tetragonal SnBeAg2S4 (space group No. 82), beryllium vacancy | HSE06 (remark: further charges may be stable) | transition level above valence band (0/-2) 0.97 eV | transition level below conduction band (0/-2) 1.11 eV
orthorhombic magnesium thioaluminate (space group No. 62), antisite sulfur on the aluminum sublattice, multiplicity 4, Wyckoff letter c, fractional position 0.41, 0.25, 0.91 | r2SCAN with HSE06 band edges | emission width at 300 K (electron capture at charge 0) 0.43 eV